DFT results

* PbAl2SnO6 [No. 146], neutral Al vacancy (VAl) (site 2 of 2), 40-atom host supercell: DFT (PBEsol) computed largest energy gap near the Fermi level 0.917 eV, computed E_gap (HOMO-LUMO) 0.000 eV
* Co2Ir7Ag2Cu [Pm]: r2SCAN meta-GGA average DOS within approximately ±0.4 eV of the Fermi level 0.830 states/eV per atom, DOS spin polarization near E_F -5.76 %, highest spin moment of any atom 2.045 μ_B
* MnFeNi6 [No. 123]: DFT (PBEsol) average volume per atom 10.7 Å³/atom
* ordered Ba0.5Sr0.5Hf0.5Ti0.5O3 [No. 25]: DFT (PBE) (remark: doubtful) reciprocal of the direction-averaged inverse hole effective mass 1.236 m_0
* (001) MnP-type PtSi surface, film thickness 8.9 Å: DFT (PBEsol) surface formation energy 1.74 J m⁻²
* (110) TiNbRu2 surface [No. 123], film thickness 4.3 Å: PET-OMat-S (machine-learned potential) surface formation energy 2.18 J m⁻²
* ZrSn2S6 [No. 12], 2D sheet, 1L: HSE06@PBE computed band-gap energy 1.89 eV
* Ba2AsSbO6 [No. 123]: PBE+D3(BJ) average DOS within approximately ±0.4 eV of the Fermi level 0.104 states/eV per atom
* Cd4Zn2S3Se3 [No. 156], neutral Cd vacancy (VCd) (site 4 of 4), 36-atom host supercell: DFT (PBE) mean outward displacement of first-shell atoms from the defect site -0.067 Å, max. displacement of host atoms 0.134 Å
* MgZn2O3 [Imm2], (010) surface, 19.4 Å film: LAK electron affinity (EA) 4.17 eV
* hexagonal perovskite RbNiCl3, substitutional Cu impurity at the Ni site (CuNi), site fraction 1/6: HSE06 hybrid DFT (remark: doubtful) computed largest energy gap near the Fermi level 2.350 eV, computed E_gap (HOMO-LUMO) 2.350 eV, total spin magnetic moment of the cell 9 μ_B, highest spin moment of any atom 1.624 μ_B
* Sb2Te3, sheet: HSE06+D3(BJ) computed band-gap energy 1.18 eV